DFT results

| Crystal | Space group | Method | Result |
|---|---|---|---|
| Ba2Ge | Pnma | r²SCAN+rVV10 | me* 0.32 m₀ |
| Ru₃CeC | Pm3̄m | DFT (r2SCAN) | ρ(300 K) 16.3 micro-ohm cm |